Simulation summary

HSE06 hybrid DFT gives F on O's site next to N on O's site in InGaZnO4 (space group P2/m) (with its cations ordered, in its lowest form at each charge) (remark: not checked against measurements) a relaxation volume for q = +1, EF at the VBM of 7.0 Å3 and a relaxation volume of the defect with charge +1, electron chemical potential at the CBM of 10.7 Å3.

r2SCAN+rVV10 predicts that a surface O atom (bonded to 3 Hf, and to Mo of the adsorbate; 1.1 Å below the adsorbate-free surface's top heavy atom) beside intact adsorbed MoF6 on monoclinic HfO₂(1̄11) hydroxylated to 2.3 bridged and 2.3 terminal OH groups/nm² (surface coverage 0.76 nm⁻²) (remark: partly dissociated, with a bond stretched by over 18%) has a shortest O–Hf bond length of 2.26 Å, a length of the longest oxygen–hafnium bond of 2.40 Å and a bond length between surface O and adsorbate Mo of 1.95 Å.

r2SCAN+rVV10 predicts that OH adsorbed on hydroxylated rutile SnO2(110), with 4.7 terminal OH and 4.7 bridging OH per nm² (undissociated, 0.78 molecules/nm²) (remark: at best metastable, as a reacted form is lower in r2SCAN+rVV10) has a minimum O–O bond length, adsorbate to surface of 2.17 Å, a d_min(H···O) for O-H···O hydrogen bonds donated by the surface of 1.41 Å and a maximum change in O–H bond length upon adsorption of -0.006 Å.

r2SCAN+rVV10 with PBEsol's Born charges and ε∞ predicts that a (101) superlattice of rutile TiO2 and ZrO2 (2 and 1 cation planes in turn, stress-free, space group P21/c, the ideal rutile cell's axes, single domain at 0 K and fixed strain) (remark: this method missed its lab check; the rutile cell can't hold a distortion that may lower it; undoped rutile TiO2 comes out much too soft) has a smallest principal component of the static permittivity tensor of 73.5, a median eigenvalue of the static permittivity tensor εs of 107 and a max. principal static k-value of 148.

transition-state theory on PBEsol with r2SCAN+rVV10's prefactor predicts that a single Mo adatom on Cu(100) with Ga in a quarter of its top layer (remark: not checked against measurements; the adatom is metastable, as it's lower once it enters or rearranges the surface; the added element's arrangement is assumed) has a jump rate per path along the easiest diffusion direction at 25 °C of 58 s⁻¹, a jump rate per path along the easiest diffusion direction at 100 °C of 7900 s⁻¹, a jump rate per path along the easiest diffusion direction at 250 °C of 2.2e+06 s⁻¹ and a jump rate per path along the easiest diffusion direction at 400 °C of 4.9e+07 s⁻¹.

r2SCAN-D4//ωB97X-D3(BJ) gives the gas-phase dissociative ionization e⁻ + Al(acac) → Al + acac⁺ (rearranged) + 2 e⁻ (acac: acetylacetonato) (remark: not checked against measurements) a minimum energy thermochemically required for the reaction at 0 K of 13.49 eV.

r2SCAN on r2SCAN+rVV10 geometries gives the adsorbed product of the step O-SiH(NMe2)2* + H → O-SiH(NMe2)* + HNMe2 (earlier: SiH(NMe2)3 binds at O-H and loses NMe2 as HNMe2) on α-cristobalite SiO2(101) with 4.9 single silanols per nm² (coverage 0.61 per nm²) (remark: the product may have lower forms) a vacuum level (VL) shift due to the adsorbate, referenced to the adsorbate-free surface of -0.58 eV.

r2SCAN+rVV10 gives the reaction SiMe3(NHSiMe3) → hmds* + H* (by N-H scission, with the H going to the surface's N; SiMe3(NHSiMe3) = hexamethyldisilazane) on bare TiN(100) (1.16 nm² cell) (remark: this method missed its lab check on barriers) an activation barrier from the adsorbed state of 0.87 eV and a transition-state energy referenced to the reactants at infinite separation of -0.13 eV.